Co (P63/mmc), under a constant hydrostatic tension of 2 GPa, in shear on (0001) along [1-100], other stresses relaxed, stress and strain counted from the hydrostatic state | PBEsol | smallest cobalt–cobalt separation at maximum stress between atoms that were neighbours at zero strain: 2.38 Å | d_max(Co–Co) at peak stress over the neighbour pairs of the undeformed lattice: 2.63 Å